CsH2PO4 in P21/m / HSE06 hybrid DFT / isotropic shear modulus 9.30 GPa / isotropic Young's modulus 24.4 GPa / Poisson's ratio of a randomly oriented polycrystal 0.313 / elastic modulus C11 81.3 GPa / elastic modulus C12 8.7 GPa / elastic modulus C13 10.0 GPa
cubic CoO in Fm-3m / DFT (PBEsol) (remark: the mean of the levels into which its lower symmetry splits it) / TO phonon frequency at Γ 361 cm^-1; vs measured: zone-centre TO phonon 349 cm⁻¹ (infrared)
cubic BaSnO3 in Pm-3m / r2SCAN meta-GGA (remark: of the electrons alone, at long wavelengths) / n 2.09 / double refraction 0.000; vs measured: refractive index 2.07
monoclinic Rb3Nb2AsSe11 in Cc / DFT (PBE) / lattice parameter a 15.416 Å / b lattice parameter 13.921 Å / lattice constant c 10.214 Å / ∠(a, c) 98.19 °